HCOOH* decomposition to HCOO* and H* on the (111) face of iridium carrying 3.1 acetylacetonate groups per square nanometer, 1.61 nm² cell, acac: acetylacetonate by harmonic transition-state theory on rev-vdW-DF2 (remark: this method missed its lab check on clean surfaces' barriers; the layer has a lower arrangement that the search missed; counts from the reactant's rearranged layer; the top may be too high, as its layer is in a higher form than the reactant's; the search may have missed a lower arrangement of the layer; any barrier to entering the layer is left out) -> log10 of the reactive sticking coefficient at 300 °C, neglecting site blocking by the layer -4.8
CH3CH(CH3)OH* dissociation to CH3CH(CH2)OH* + H* on Cl/Mo(110) with 8.0 Cl atoms/nm², 1.12 nm² cell by harmonic transition-state theory on rev-vdW-DF2 (remark: this method missed its lab check on clean surfaces' barriers; the barrier may be too high, as the path starts above the reactants' lowest state; the layer rearranges into a higher form than its reference, and a lower one may exist; may be too fast, as any rise to the separated fragments isn't counted) -> log10 of the reactive sticking coefficient at 300 °C, neglecting site blocking by the layer -14.5
loss of one Cl atom from adsorbed RhCl(PF3)2 to the Rh(211) surface, leaving Rh(PF3)2* and Cl*, at a CH3 precoverage of 7.9 per nm², 1.78 nm² cell by harmonic transition-state theory on optB88-vdW//rev-vdW-DF2 (remark: the same calculation in rev-vdW-DF2 missed its lab check on clean surfaces' barriers; the barrier may be too high, as the path starts above the reactants' lowest state; the saddle has no imaginary mode on a rigid slab; the layer rearranges into a higher form than its reference, and a lower one may exist; the search may have missed a lower arrangement of the layer; may be too fast, as any rise to the separated fragments isn't counted) -> log10 of the reactive sticking coefficient at 300 °C, neglecting site blocking by the layer -5.8
the reaction SiH(CH3)3* → Si(CH3)3* + H* on Ru(0001) precovered with 5.9 CH3 per nm², 1.02 nm² cell by harmonic transition-state theory on RPBE//rev-vdW-DF2 (remark: any barrier to entering the layer is left out; may be too fast, as any rise to the separated fragments isn't counted) -> log10 of the reactive sticking coefficient at 300 °C, neglecting site blocking by the layer -15.4
the reaction ScCp3* → ScCp2* + (Cp)* on Al/Sc-terminated Al3Sc(111) precovered with 2.5 (Cp) per nm², 2.03 nm² cell by harmonic transition-state theory on RPBE//rev-vdW-DF2 (remark: any barrier to entering the layer is left out; only an estimate, as no saddle converged; may be too fast, as any rise to the separated fragments isn't counted) -> log10 of the reactive sticking coefficient at 300 °C, neglecting site blocking by the layer -19.4